DFT results

vanadium on W's site in free-standing monolayer WS2 (2H) under 2% biaxial compression by r²SCAN+rVV10 + spin-orbit coupling (remark: a carrier spreads over the cell; such values missed their lab check) -> acceptor ionization energy (0/-1) 0.47 eV, (0/-1) CTL below the CBM 1.29 eV, ε(0/-1) vs. vacuum -5.18 eV
gas-phase dissociative ionization e⁻ + SiF3(Me-amd) → SiF2(Me-amd) + F⁺ + 2 e⁻, Me-amd: N,N'-dimethylacetamidinato by PBE0-D3(BJ)//ωB97X-D3(BJ) (remark: not checked against measurements) -> thermodynamic energy threshold E_thr at 0 K 24.09 eV
surface reaction CHCCHCHC(a) → CCHCHC(a) + CH(a) over Al-terminated TiAl(110) (γ phase) by harmonic transition-state theory on RPBE//rev-vdW-DF2 -> log10 kf(200 °C) in s⁻¹ 8.7, log10 kf(300 °C) in s⁻¹ 9.6, log10 kf(400 °C) in s⁻¹ 10.2, log10 of the reverse rate constant in s⁻¹ at 300 °C, per site at unit coverages 4.7
zinc oxide, aluminum atom occupying a zinc lattice site, charge state +1, free-carrier scattering neglected, defect concentration 1 × 10²⁰ cm⁻³, T = 300 K, RTA by PBEsol (partly with r²SCAN force constants) + T-matrix and Boltzmann transport (remark: the same calculation in r2SCAN missed its lab check on dopants that give free carriers; the defect's scattering is probably a little low) -> vibrational frequency below which modes carry 50% of the phonon heat flux 1.9 THz, Λph at 50% cumulative κph 140 nm
gaseous Ti(SiMe3)Cl3 by PBE0-D3(BJ) -> μ 1.92 D, E(HOMO) -7.07 eV, calculated HOMO/LUMO gap, ΔEH-L 4.30 eV, ZPE 303.1 kJ/mol, standard entropy S° at 298 K 492 J/(mol K), harmonic ν̃ of the most intense IR band 853 1/cm
Al/Rh-terminated RhAl(110) with one Rh atom 0.2 Å below the surface replaced by N, N displaced from the lattice site after relaxation by RPBE on rescaled rev-vdW-DF2 geometries (remark: the same calculation in rev-vdW-DF2 missed its lab check on pure metals; metastable, as the impurity lies lower away from the site) -> substitution energy of N for Rh (N referenced to gas-phase NH₃ minus 3/2 H₂, Rh to solid Rh) 3.41 eV, energy of segregation from the corresponding site 4.3 Å deep to this site (negative if favorable) -1.04 eV
thermal ALD of IrAl on Al/Ir-terminated IrAl(110) from Ir(Me-amd)(CO)2, then AlH(CH3)2, doses: 10 Pa for 2 s then 100 Pa for 10 s, with 5 s purges, Me-amd: N,N'-dimethylacetamidinate by a mean-field microkinetic model on rev-vdW-DF2 (worse than guessing on published processes) (remark: this model missed its lab check; growth from the precursor alone may be false; the precursor already loosens a ligand as it lands; the model has no sink for the precursor's carbon, so any that stays limits growth; by-products leave only because the model's crowding weakens their binding; unlimited, CVD-like growth from an endless supply of gas, off the film's composition, with solid C favoured) -> net number of Al atoms deposited per unit area per cycle at 200 °C 0.00 atoms/nm², net number of Ir atoms deposited per unit area per cycle at 200 °C 15 atoms/nm², net number of Al atoms deposited per unit area per cycle at 300 °C 2.6 atoms/nm², net number of Ir atoms deposited per unit area per cycle at 300 °C 930 atoms/nm², net number of Al atoms deposited per unit area per cycle at 400 °C 160 atoms/nm², net number of Ir atoms deposited per unit area per cycle at 400 °C 2900 atoms/nm²
N/1H-WS₂ (one N atom, pristine free-standing monolayer) by RPBE-D3(0) on r²SCAN+rVV10 geometries (remark: r2SCAN+rVV10 missed the one such barrier measured; bonds of the sheet break open; partly strain, at r2SCAN+rVV10's lattice constant) -> E(TS) − E(sheet) − E(free atom) for passage through the sheet 0.46 eV, energy relative to ½ N2 (at the transition state for passing through) 5.49 eV
amorphous In-Ga-Zn oxide (In:Ga:Zn = 2:1:1), O atom (bonded to 3 In at 2.06 to 2.15 Å), defect-free, quenched sample 4 by LAK on r²SCAN geometries (remark: such values missed their lab check; a learned potential made the glass) -> NQCC C_Q for ¹⁷O 5.05 MHz
single H2O inserted into amorphous In-Ga-Zn oxide (4:1:1 cation ratio) as an intact molecule or an OH pair, at a site beside a void where it rests at charge 0 as two hydroxyls, with O bonded to In at 2.25 Å, In at 2.28 Å, In at 2.46 Å, and O bonded to In at 2.30 Å, In at 2.36 Å, In at 2.43 Å, In at 2.55 Å, Fermi level at the conduction band minimum, against water vapour by HSE06 (remark: a learned potential made the glass; not checked against measurements, and a related check on crystals missed; without dispersion; one site in one model) -> E_form, charge state 0 -1.33 eV
4H-silicon carbide (P6₃mc), defect pair of a silicon vacancy and a nitrogen atom occupying a carbon lattice site, 4H polytype, charge -2, spin 1/2, on the hexagonal site of C and the quasi-cubic site of Si, about C1 symmetry, nucleus: C with 3 Si at 1.78 Å, 3.38 Å from the atom with the most spin by HSE06 -> principal ¹³C hyperfine coupling constant of smallest magnitude 9.91 MHz, middle principal component of the carbon-13 HFC tensor (ordered by magnitude) 10.0 MHz, largest-magnitude principal value of the ¹³C hyperfine tensor 26.9 MHz, core polarisation term of the ¹³C isotropic HFCC -6.05 MHz
gas-phase dissociative ionization e⁻ + SiF3(OtBu) → SiF3 + OtBu⁺ (rearranged) + 2 e⁻ by B2GP-PLYP-D3(BJ)//ωB97X-D3(BJ) (remark: not checked against measurements) -> thermodynamic energy threshold E_thr at 0 K 11.33 eV